DFT results

Compound & Space group & Case & Method & Remark & Result \\
\hline
(1 0 0)-oriented CaBiO$_{2}$I surface & I4mm & 6.0 Å slab & DFT-LDA & - & surface energy σ 0.98 J/m^2 \\
CsLi$_{2}$BaBr$_{5}$ & P4/mmm & substitutional rubidium on the barium site, 1 out of 4 & r2SCAN meta-GGA & - & calculated maximum gap around the Fermi energy 4.796 eV; calculated energy separation between the highest filled and lowest empty states 0.000 eV \\
(0001)-oriented NpI$_{3}$ surface & P6$_{3}$/m & 6.8 Å slab & PET-OMat-S (machine-learned potential) & not the ground state & surface energy σ 0.25 J/m^2 \\
(0 1 0)-oriented Ga$_{2}$Al$_{3}$AsSb$_{4}$ surface & Cm & 4.3 Å slab & sX-LDA & - & calculated E$_{g}$ 1.75 eV \\
LaIrCoO6 & P312 & neutral O vacancy, 27-atom cell & r2SCAN meta-GGA & doubtful: the average over energy may be far from the value at the Fermi level itself, and can even change the other way & density of states within about 0.4 eV of the Fermi energy 0.364 states/eV per atom \\
NaLiSiH$_{6}$ & P312 & neutral sodium-on-silicon antisite defect, 72-atom host supercell, chemical potentials taken from the elemental phases & MS2 & doubtful: it includes the strain energy of another functional's geometry & energy of formation 7.30 eV \\
(1 1 0)-oriented Ti$_{3}$Au$_{5}$ surface & P4/mmm & 12.0 Å slab & AM05 & - & calculated E$_{g}$ 0.00 eV \\
Hf$_{2}$Zr$_{5}$C$_{3}$N$_{4}$ & Cm & - & optB88-vdW & - & density of states within about 0.4 eV of the Fermi energy 0.237 states/eV per atom \\
NbMo$_{3}$S$_{7}$Se & Cm & neutral molybdenum vacancy (next to 6 S), 24-atom host supercell, chemical potentials taken from the elemental phases & HSE06+D3(BJ) & doubtful: it includes the strain energy of another functional's geometry & energy of formation 5.47 eV \\
(1 0 0)-oriented MgScZr surface & I4mm & 8.0 Å slab & r2SCAN meta-GGA & - & density of states within about 0.2 eV of the Fermi energy 0.929 states/eV per atom \\
Sn$_{5}$SSe$_{4}$ & C2/m & - & PET-MAD-S 1.6 (machine-learned potential) & - & volume 26.9 A^3/atom \\
modified-fluorite RuO$_{2}$ & - & substitutional hafnium on the ruthenium site, 1 out of 8 & BEEF-vdW & - & density of states within about 0.4 eV of the Fermi energy 0.607 states/eV per atom \\